First-principles data

* SrCa2Cu2 (P4/mbm), K substituting for Sr, 1 in 6: DFT (r2SCAN) electronic DOS in a window of about ±0.4 eV centered on the Fermi energy 0.669 states/eV per atom
* Na2PtS2 (Immm, orthorhombic), (010) face, 16.5 Å thick: DFT (r2SCAN) CBM depth below vacuum 4.70 eV
* Sc5PSe4 (I4/m, tetragonal), Br-on-Se substitution, 1/12 substitution: DFT (r2SCAN) electronic DOS in a window of about ±0.4 eV centered on the Fermi energy 0.478 states/eV per atom
* HfZn3AlGa2 (C2/m): DFT (r2SCAN) mean interatomic distance between gallium and its 10 nearest neighbouring atoms 2.793 Å, mean interatomic distance between aluminum and its 10 nearest neighbouring atoms 2.791 Å